rhombohedral NiRuF6 [No. 148] was studied in HSE06 hybrid DFT, where its calculated Eg (direct) equals 2.46 eV.
cubic RbZnSb [No. 198] was studied in r2SCAN meta-GGA, where its atomic volume equals 33.4 Å3/atom.
monoclinic NaMn2Mo2O10H3 [No. 12] was studied in r2SCAN+rVV10, where its maximum magnetic moment on an individual atom equals 4.13 μB, its spontaneous magnetization equals 0.00 T and its min(E_non-FM) − EFM equals -15 meV per magnetic atom.
Within r2SCAN meta-GGA, the (1 1 0) face of orthorhombic PaNiOs [No. 74] (no spin) is found to have an E_vac − EF of 3.58 eV.
YMnIr [Imma] was studied in r2SCAN meta-GGA, where its maximum magnetic moment on an individual atom equals 3.53 μB, its spontaneous magnetization equals 0.00 T, its absolute value of the spin polarization at EF equals 0.0 % and its min(E_non-FM) − EFM equals -131 meV per magnetic atom.
Within r2SCAN+rVV10, CsNa2BSe3 [Pmmn] is found to have a heat of formation of -1.01 eV atom⁻¹.
Within HSE06 hybrid DFT, monoclinic Na2HfTeO6 [No. 14] is found to have a net magnetization of 0.00 μ_B/atom.
Within DD-RSH-CAM, CaB2O4(II) is found to have a calculated VBM–CBM gap of 10.29 eV.
Within G0W0 with the Bethe-Salpeter equation (from r2SCAN), orthorhombic Ba2SnOS3 [No. 40] is found to have a calculated Eg^opt (G0W0+BSE) of 3.94 eV, a lowest direct exciton energy (G0W0+BSE) of 3.96 eV and a calculated excitonic binding energy entering the optical bandgap of 0.53 eV.
tetragonal Sr3Ti2Nb4O11 [No. 123] was studied in r2SCAN meta-GGA, where its net magnetization equals 0.07 μ_B/atom.
Within r2SCAN+rVV10, NiMn2VO6 [P1] is found to have a maximum magnetic moment on an individual atom of 3.74 μB, a spontaneous magnetization of 0.60 T and a min(E_non-FM) − EFM of -51.5 meV per magnetic atom.
Within r2SCAN meta-GGA, K2TaWO6 [I4/mmm] is found to have a volumetric mass density of 7.23 g/cm³, a formation energy with respect to competing phases of 13 meV atom⁻¹, a cohesive energy per atom of 6.08 eV atom⁻¹ and a Fermi-level density of states of 0.17 per eV per atom.
Within r2SCAN+rVV10, Cs4TaSbCl12 [P4/mmm] is found to have an atomic volume of 30.6 Å3/atom.
Within r2SCAN meta-GGA, orthorhombic Cu2Be [No. 62] (no spin) is found to have a volumetric mass density of 7.37 g/cm³, a cohesive energy per atom of 3.92 eV atom⁻¹ and a Fermi-level density of states of 0.25 per eV per atom.
Within r2SCAN+U, monoclinic Fe3Br5F2 [No. 10] is found to have a volumetric mass density of 4.01 g/cm³ and a formation energy with respect to competing phases of 31 meV atom⁻¹.
orthorhombic Cs2CuTaS4 [No. 70] was studied in HSE06 hybrid DFT, where its calculated Eg (direct) equals 3.69 eV, its volumetric mass density equals 4.12 g/cm³ and its formation energy with respect to competing phases equals -18 meV atom⁻¹.